Calculated properties

Task: estimate the r2SCAN ΔSCF on HSE06 geometries result for an O atom (bonded to 1 Al at 1.76 Å, 1 Ga at 1.99 Å and 1 In at 2.26 Å; 2.7 Å from the defect's centre; 0.6 Å into the amorphous In3GaZn2O8 from the interface) at an O vacancy (charge 0; 2.8 Å into the amorphous In3GaZn2O8 from the interface) in a stack of amorphous In3GaZn2O8 with an amorphous Al2O3 overlayer (remark: atoms' shifts narrowly missed their lab check; one small model of the interface; includes a wider rearrangement of the stack; not converged with the cell's size).
Answer: O 1s core-level shift with respect to the mean binding energy in the interior of a-In3GaZn2O8 without the defect 0.25 eV

Task: estimate the PBE0-D3(BJ)//ωB97X-D3(BJ) result for the gas-phase dissociative ionization e⁻ + Htfac → CF3C(OH)CHC(O)CH2 + H⁺ + 2 e⁻ (parent molecule: trifluoroacetylacetone (enol)).
Answer: thermochemical reaction threshold ΔE(0 K) 17.57 eV

Task: estimate the r²SCAN result for Au in an interstitial position in Si (net spin 0 μB at charge +1 and 1 μB at charge 0) (remark: one charge is never the lowest (negative U); from an extrapolated curve; such values missed their lab check).
Answer: structural relaxation energy of the q = 0 state from the atomic positions of the q = +1 state 0.12 eV

Task: estimate the r2SCAN with spin–orbit coupling + Boltzmann transport with a constant mean free path result for YZn3 (#62) (r2SCAN structure, axes b < a < c) (remark: the same calculation in r2SCAN missed its lab check).
Answer: apparent charge-carrier density from the modulus of the mean Hall constant at 295 K 1.89 ×10²² cm⁻³ and carrier Hall mobility normalised to a mean free path of 1 nm at 295 K 1.88 cm²/Vs

Q: What does r2SCAN+rVV10 give for N2H4 adsorbed on Ir(111), with a quarter layer of O in fcc hollows (2×2) (coverage 0.98 per nm², intact)?
A: The E_def(surface) is 0.11 eV, the adsorbate preparation energy is 0.16 eV, the interaction energy of the strained adsorbate and surface in the distortion/interaction analysis is -2.30 eV, the dispersion component of the adsorption energy from the nonlocal correlation functional is -0.31 eV, the ΔE_ZPE on adsorption is 0.11 eV and the highest harmonic vibrational frequency of the adsorbate is 3486 cm-1.

Task: estimate the r2SCAN on r2SCAN+rVV10 geometries result for a surface Si atom (bonded to 4 O, and to S of the adsorbate; 1.5 Å below the adsorbate-free surface's top heavy atom) beside intact adsorbed HexSH on dried a-SiO2 with strained, exposed Si atoms and 1.4 free OH groups per nm² (coverage 0.69 per nm²) (remark: one small patch, and a learned potential made the glass; the surface is metastable, as it has a lower form).
Answer: ground-state QTAIM charge of Si 3.15 e and Bader charge of Si with the core hole (hole charge included) 3.05 e

Q: What does ωB97M-V/C-PCM//B3LYP-D4 give for F⁻-induced Hf–O bond scission in the HfO2 model cluster Hf(OH)3-OHf(OH)3 in water (3 further explicit waters, etchant at 1 mol/L, a path on which the metal first binds the new group) (remark: this method missed its lab check; includes the metal's uptake of water; the metal may hold too few waters; forms with a further bridge, which can be much lower, were left out)?
A: The ΔG(separated reactants → reactant complex) at 25 °C is -77.9 kJ/mol, the ΔG‡(TS1) vs. separated reactants (Hf–F formation, 25 °C) is -51.4 kJ/mol, the Gibbs free energy of the intermediate (bond intact, new non-water ligand on the metal) relative to the separated reactants at 25 °C is -149.9 kJ/mol, the G(TS2) − G(separated reactants) for the Hf–O bond-breaking step at 25 °C is -90.1 kJ/mol and the free energy of the product complex with respect to the isolated reactants at 25 °C is -78.9 kJ/mol.

Q: What does B3LYP-D4/C-PCM give for Ge–Si bond cleavage in GeHF2-SiH3 (a cluster model of SiGe) by HF in aqueous solution (3 further explicit waters, etchant at 1 mol/L, direct path with no adduct) (remark: this method missed its lab check; ωB97M-V's barriers for Ge and SiGe are far above those from measured etch rates)?
A: The Gibbs free energy increase at 25 °C between the two points that define the ωB97M-V barrier is 195.5 kJ/mol.

Q: What does PBEsol give for Ni (#225) (in shear on (110) along [1-10], other stresses relaxed)?
A: The total magnetic moment per 1-atom cell at 17.5% shear strain is 0.61 μ_B, the total magnetic moment per 1-atom cell at 19.2% shear strain is 0.60 μ_B and the total magnetic moment per 1-atom cell at 21% shear strain is 0.59 μ_B.

Task: estimate the PBEsol result for the (5 -1 1) free surface of Cu (#225) (unreconstructed, vicinal to (100)) (remark: not checked against measurements).
Answer: surface energy σ 1.89 J m-2

Task: estimate the r²SCAN result for an O atom (bonded to 1 In, 1 Ga and 2 Zn; 3.39 Å from the defect) at an O vacancy holding one H (charge +1; as H on metal; the missing O was bonded to 2 Ga and 1 Zn; nearest metals Ga at 1.9 Å, Zn at 1.9 Å, Ga at 2.4 Å, Ga at 3.7 Å and Zn at 3.9 Å) in amorphous 1:3:2 indium-gallium-zinc oxide (remark: such values missed their lab check; a learned potential made the glass).
Answer: C_Q(¹⁷O) -1.62 MHz and electric field gradient asymmetry parameter 0.79

Task: estimate the r²SCAN result for missing O atom near the interface of an Al2O3 film on GaN(0001) (4.8 Å into the amorphous Al2O3 from interface 1, the Ga face, (0001), of GaN against Al2O3, at a site bonded to 3 Al, Fermi level at the VBM of GaN, against O2 molecules) (remark: one site in one model; a lower structure may be missing; not checked against measurements).
Answer: formation energy, charge state +2 3.41 eV

Task: estimate the r²SCAN result for Y2Ni2Ga (#71) (r2SCAN structure, axes a < b < c).
Answer: average carrier speed at the Fermi level 4.62 ×10⁵ m/s

Q: What does HSE06 on r2SCAN+rVV10 geometries give for non-polar orthorhombic (Pbcn) HfO2 with Nb on 3.12% of the cation sites and N on 1.56% of the anion sites (stress-free, one quasi-random Hf31NbO63N cell) (remark: not checked against measurements)?
A: The calculated band gap E_g (counting any defect levels) is 4.90 eV.

Q: What does r2SCAN-D4//ωB97X-D3(BJ) give for the gas-phase dissociative ionization e⁻ + Sn(iPr)(NMe2)3 → Sn(NMe2)3 + iPr⁺ + 2 e⁻ (remark: not checked against measurements)?
A: The thermochemical reaction threshold ΔE(0 K) is 9.24 eV.

Q: What does rev-vdW-DF2//r2SCAN+rVV10 give for the reaction H* + H* → H2(g) (recombinative desorption) at neighbouring atoms of two dimers in one row (Ge-H and Ge-H) on H-covered Ge(001)-2×1, strained by +1.5% in its plane (2.64 nm² cell) (remark: not checked against measurements)?
A: The ΔE to the non-interacting products (reaction energy) is 1.37 eV, the pre-desorption reaction energy (to adsorbed products) is 1.30 eV and the desorption energy of the gas-phase product is 0.08 eV.

Task: estimate the harmonic transition-state theory on rev-vdW-DF2 result for the surface reaction HCOOH(ads) → HCO(ads) + OH(ads) on CH2CHCH2-covered Rh(111) (3.0 CH2CHCH2 per nm²) (1.01 nm² cell) (remark: this method missed its lab check on clean surfaces' barriers).
Answer: log10 of the forward rate constant in s⁻¹ at 200 °C 9.9, log10 of the forward rate constant in s⁻¹ at 300 °C 10.4, log10 of the forward rate constant in s⁻¹ at 400 °C 10.7 and log10 k_b (s⁻¹ per site, unit coverages) at 300 °C 8.3

Task: estimate the transition-state theory on optB88-vdW//r2SCAN+rVV10 (no better than guessing on published processes) result for the initial uptake of (1-ethyl-1,4-cyclohexadiene)(ethylbenzene)ruthenium after the inhibitor bis(dimethylamino)dimethylsilane (100 Pa; a layer with a one-molecule gap in each cell wherever it stays) on bare TiN(100) versus amorphous Si3N4 with 4.3 NH2 and 4.3 NH per nm² (precursor at 10 Pa) (remark: r2SCAN+rVV10 missed its lab check on sticking probabilities; first steps on ideal surfaces, not a film's selectivity; one patch of a glass that a learned potential made; the limits are for a further step that takes 1 s or no time; the slab has a lower form; this approach missed its lab check on selectivity; uptake on Si3N4 is rough; uptake on TiN(100) is rough).
Answer: lower limit of log10 of the uptake rate on TiN(100) over that on Si3N4 at 150 °C 11.6, lower limit of log10 of the uptake rate on TiN(100) over that on Si3N4 at 250 °C 10.6, lower limit of log10 of the uptake rate on TiN(100) over that on Si3N4 at 350 °C 4.4, upper limit of the common logarithm of the ratio of the uptake rate on the (100) surface of TiN to that on Si3N4 at 150 °C 18.2, upper limit of the common logarithm of the ratio of the uptake rate on the (100) surface of TiN to that on Si3N4 at 250 °C 14.4 and upper limit of the common logarithm of the ratio of the uptake rate on the (100) surface of TiN to that on Si3N4 at 350 °C 6.5

Task: estimate the detailed balance with unit sticking on optB88-vdW//rev-vdW-DF2 result for SiClI3* on Si-terminated PtSi(011) (setting with b < a < c) (remark: the same calculation in rev-vdW-DF2 missed its lab check on binding energies; a pose with a barely broken bond is lower; some starts fell apart, so it may be short-lived).
Answer: base-10 logarithm of the desorption rate constant in s⁻¹ at 200 °C 9.0, base-10 logarithm of the desorption rate constant in s⁻¹ at 300 °C 10.4 and base-10 logarithm of the desorption rate constant in s⁻¹ at 400 °C 11.3

Q: What does r²SCAN give for interstitial H in amorphous Ga-Zn oxide (Ga:Zn = 5:1) (remark: a learned potential made the glass; not checked against measurements; leaves out levels buried in the valence band; some of its traps are shallow in r2SCAN, and may ionise in a larger cell)?
A: The standard deviation over sites of the filled Kohn-Sham defect level (charge -1, as a hydroxyl beside two trapped electrons) is 0.44 eV.

Q: What does PBE0-D3(BJ)//ωB97X-D3(BJ) give for the gas-phase ion-pair formation e⁻ + Ni(CO)3(NCMe) → Ni(CO)2(NCMe)⁻ + CO⁺ + e⁻ (NCMe: acetonitrile) (remark: not checked against measurements)?
A: The thermochemical reaction threshold ΔE(0 K) is 14.68 eV.

Q: What does HSE06 on r2SCAN geometries give for an O atom (bonded to 3 In; 2.67 Å from the defect) at interstitial H (charge -1; as H on metal; nearest metals In at 1.8 Å, In at 1.9 Å, Ga at 2.8 Å, In at 3.4 Å and Ga at 3.5 Å) in amorphous 2:1:1 indium-gallium-zinc oxide (remark: such values missed their lab check; a learned potential made the glass; usually not the lowest form at this charge)?
A: The C_Q(¹⁷O) is 4.96 MHz.

Q: What does ωB97X-D3(BJ) give for gaseous BaO (name: barium monoxide)?
A: The barium–oxygen distance is 1.920 Å.

Task: estimate the r²SCAN result for the complex formed by a Si-on-N antisite defect and Si-site Mg in beta-Si3N4 (charge -2, C1 but nearly Cs symmetry, atom: the defect's Mg, with 4 N and 1 Si as neighbours) (remark: further local modes may be missing).
Answer: largest eigenvalue of the on-site force-constant matrix (all other atoms held fixed) 26.2 eV/Å², intermediate principal value of the onsite force-constant tensor Φ_ii (all other atoms clamped) 20.4 eV/Å² and minimum principal value of the onsite force-constant tensor Φ_ii (all other atoms clamped) 7.42 eV/Å²